K3Bi2(BO3)3 [P21/c] / r2SCANh / formation enthalpy -2.05 eV atom⁻¹
LaGdO2 [R-3m] / r2SCAN / formation enthalpy -3.07 eV atom⁻¹
Ca2O4Ru [P21/c] / r2SCAN / formation enthalpy -2.38 eV atom⁻¹
Sr2Ge [Fm-3m] / HSE06 / formation enthalpy -0.57 eV atom⁻¹